Computed values

Formula; Space group; Functional; Lowest q = 0 optical phonon frequency ν_opt (minus sign if imaginary) [1/cm]
intermetallic Ta8Pd; I4/mmm; EAM (force field); 63.63
MnSbTe; P3m1; r2SCAN+rVV10; 94.80
In2F3; C2/m; AM05; 55.35
LaRhNiSnSb; P4/nmm; PBEsol; 65.23
Tl2Cu2HfSe4 (thallium copper hafnium selenide); C2/m; PET-OMAD-S (machine-learned potential); 32.99
intermetallic FeCo3Ni2; P3m1; SevenNet-0 (machine-learned potential); 52.43
Ti3Ni3GeSi2; P-62m; PBEsol; 126.3
intermetallic Mg3La3Pd2In; P-62m; SevenNet-l3i5 (machine-learned potential); 37.68
beta-cobalt pyroarsenate; -; PET-OMat-S (machine-learned potential); -86.26
Ba3SnCl2 (barium tin chloride); Immm; PBEsol; 47.45
Mg4ZrAg5; P4/mmm; SevenNet-l3i5 (machine-learned potential); 41.12
intermetallic Ba6NiAu; P-31c; PBEsol; 26.21